Calculated properties

According to DFT-r2SCAN, Al₅B₃C₆ [Cm, #8] has an average volume per atom of 12.0 Å³ per atom.

At the DFT-r2SCAN level, Rb2SrBeH6 [P21] shows an average volume per atom of 16.3 Å³ per atom.